First-principles data

Q: What does rev-vdW-DF2 give for N2 on CH2CHCH2/Ru(0001) at a precoverage of 2.9 CH2CHCH2/nm² (1.02 nm² surface supercell) (remark: this method missed its lab check on clean surfaces)?
A: The energy of adsorption (negative = exothermic) is -0.77 eV and the ΔE_ads relative to the clean surface (positive = weaker adsorption) is -0.03 eV.

Task: estimate the ωB97M-V//r2SCAN+rVV10 result for RuCp2 adsorbed on AlN(10-10), with one NH2 on each top Al and one H on each top N (associative (non-dissociative) adsorption at 1.08 nm⁻²) (remark: not checked against measurements).
Answer: adsorption energy, defined as E(adsorbate/surface) − E(surface) − E(free adsorbate) -0.67 eV

Q: What does r2SCAN+rVV10//rev-vdW-DF2 give for C6H6* on O-precovered Mo(321), 16.2 O nm⁻² (1.11 nm² surface supercell) (remark: the same calculation in rev-vdW-DF2 missed its lab check on clean surfaces)?
A: The energy of adsorption (negative = exothermic) is -0.69 eV.

Q: What does RPBE//rev-vdW-DF2 give for CH2CO* on Ir(100) (remark: the same calculation in rev-vdW-DF2 missed its lab check)?
A: The energy of adsorption (negative = exothermic) is -1.35 eV and the formation energy taking CH4(g), H2O(g) and H2(g) as reference states is 2.60 eV.

Task: estimate the RPBE//rev-vdW-DF2 result for BH3 adsorbed on Rh(111) precovered with 1.3 hfac per nm² (1.57 nm² cell, hfac: hexafluoroacetylacetonate) (remark: the same calculation in rev-vdW-DF2 missed its lab check on clean surfaces).
Answer: energy of adsorption (negative = exothermic) -2.00 eV

Task: estimate the rev-vdW-DF2 result for SiH3Cl adsorbed on Si-terminated NbSi2(10-12) precovered with 7.8 CH3O per nm² (1.53 nm² cell) (remark: this method missed its lab check on clean surfaces; the surface itself rearranges; an adsorbed state may be short-lived; it may split as it lands).
Answer: energy of adsorption (negative = exothermic) -0.24 eV

Q: What does optB88-vdW//rev-vdW-DF2 give for Hacac adsorbed on Co/Si-terminated CoSi2(110) (Hacac: acetylacetone (enol)) (remark: the same calculation in rev-vdW-DF2 missed its lab check)?
A: The energy of adsorption (negative = exothermic) is -1.63 eV and the formation energy taking CH4(g), H2O(g) and H2(g) as reference states is 3.60 eV.

Q: What does HSE06-D3//r2SCAN+rVV10 give for Si(OEt)4 adsorbed on hydroxylated rutile SnO2(110), with 4.7 terminal OH and 4.7 bridging OH per nm² (associative (non-dissociative) adsorption at 0.78 nm⁻²) (remark: not checked against measurements; depends on the slab's thickness)?
A: The adsorption energy, defined as E(adsorbate/surface) − E(surface) − E(free adsorbate) is -0.98 eV.

Task: estimate the RPBE//rev-vdW-DF2 result for NiCp(NO) adsorbed on Ni/Si-terminated NiSi(111) precovered with 4.3 I per nm² (1.16 nm² surface supercell) (remark: the same calculation in rev-vdW-DF2 missed its lab check on clean surfaces; the layer rearranges into a higher form than its reference, and a lower one may exist).
Answer: energy of adsorption (negative = exothermic) 0.03 eV and ΔE_ads relative to the clean surface (positive = weaker adsorption) 1.36 eV

Task: estimate the RPBE//rev-vdW-DF2 result for Ru(CO)5* on Al-terminated RuAl(100) precovered by C2H5* at 5.0 nm⁻² (1.61 nm² surface supercell) (remark: the same calculation in rev-vdW-DF2 missed its lab check on clean surfaces).
Answer: energy of adsorption (negative = exothermic) 2.28 eV and ΔE_ads relative to the clean surface (positive = weaker adsorption) 2.68 eV

Task: estimate the rev-vdW-DF2//r2SCAN+rVV10 result for SF6 on the fluorinated anatase TiO2(101) surface, terminal F 5.2 nm⁻², bridging F 5.2 nm⁻² (associative (non-dissociative) adsorption at 0.86 nm⁻²) (remark: not checked against measurements).
Answer: adsorption energy, defined as E(adsorbate/surface) − E(surface) − E(free adsorbate) -0.16 eV

Q: What does rev-vdW-DF2//r2SCAN+rVV10 give for TaCl5 adsorbed on fluorinated bixbyite In2O3(111), with 3.4 bridging F per nm² (coverage 0.56 per nm², intact) (remark: not checked against measurements; a bond of the surface opens)?
A: The adsorption energy, defined as E(adsorbate/surface) − E(surface) − E(free adsorbate) is -1.68 eV.

Task: estimate the RPBE//rev-vdW-DF2 result for Al(CH3)2Cl on Al3Ti(110) with Al termination and an Ti precoverage of 17.9 per nm² (1.4 nm² surface supercell) (remark: the same calculation in rev-vdW-DF2 missed its lab check on clean surfaces; the program warned about an electronic state; an adsorbate has partly split; an adsorbed state may be short-lived; it may split as it lands).
Answer: energy of adsorption (negative = exothermic) -2.57 eV

Q: What does RPBE-D3//r2SCAN+rVV10 give for MeOH adsorbed on α-cristobalite SiO2(101) with 4.9 OCH3 per nm² (associative (non-dissociative) adsorption at 0.61 nm⁻²) (remark: not checked against measurements; distant slab atoms move, so it may depend on the cell's size)?
A: The adsorption energy, defined as E(adsorbate/surface) − E(surface) − E(free adsorbate) is -0.43 eV.

Q: What does HSE06-D3//r2SCAN+rVV10 give for SiH2Cl2 adsorbate on a GaN(10-10) slab whose top Ga each carry one F and whose top N each carry one H (associative (non-dissociative) adsorption at 1.01 nm⁻²) (remark: not checked against measurements; at best metastable, as a reacted form is lower in r2SCAN+rVV10)?
A: The adsorption energy, defined as E(adsorbate/surface) − E(surface) − E(free adsorbate) is -0.58 eV.

Task: estimate the RPBE//rev-vdW-DF2 result for SiCl2 on Mo3Si(110) with Si termination and an C precoverage of 8.9 per nm² (1.35 nm² surface supercell) (remark: the same calculation in rev-vdW-DF2 missed its lab check on clean surfaces; the surface itself rearranges; an adsorbed state may be short-lived; may include a further rebuilding of the surface).
Answer: energy of adsorption (negative = exothermic) -1.06 eV and ΔE_ads relative to the clean surface (positive = weaker adsorption) 0.59 eV